Calculated properties

## gaseous Hacnac⁺, doublet, cation of: 4-methylamino-3-penten-2-one
ωB97X-D3(BJ) results
Hirshfeld spin on O: 0.14